Computed values

crystal; symmetry; functional; result
potassium dichromate; No. 15; r2SCAN meta-GGA; "phonon cut-off frequency ν_max 1046 1/cm; highest LO phonon frequency at Γ 1046 1/cm; mean phonon frequency 373 1/cm; Debye temperature from the mean phonon frequency 715 K; maximum phonon gap width Δω_max 190 1/cm; zero-point energy 69.3 meV atom⁻¹"
YMn2Ge2; No. 139; r2SCAN meta-GGA; "phonon cut-off frequency ν_max 280 1/cm; mean phonon frequency 166 1/cm; Debye temperature from the mean phonon frequency 319 K; maximum phonon gap width Δω_max 0 1/cm; zero-point energy 30.9 meV atom⁻¹; heat capacity per unit mass at constant volume and 298 K 0.341 kJ/(kg K)"